Formula & Symmetry & System & Functional & Result \\
\hline
SiC & P6$_3$mc & N on C's site at the threading edge (a-type) dislocation, 4H polytype, b = 1/3⟨11-20⟩, line direction [0001], slip plane (1$\bar{1}$00), lowest-energy core found, defect spacing 10.1 Å along the line & DFT (r2SCAN) & d$_{NN}$(N), bulk, q = +1 1.91 Å; Löwdin charge of N in the bulk, charge state +1 -0.86 e \\
Si & Fd$\bar{3}$m & interstitial N at the 90° Shockley partial, Burgers vector 1/6⟨112⟩, line along ⟨110⟩, glide plane (111), core structure: glide set, with the double-period reconstruction, one defect per 15.4 Å of line & DFT (r2SCAN) & d$_{NN}$(N), bulk, q = 0 1.72 Å; Löwdin charge of N in the bulk, charge state 0 -0.94 e; Hirshfeld μ(N), bulk site, charge state 0 0.04 μB; bulk defect relaxation volume (q = 0) 4.6 Å3 \\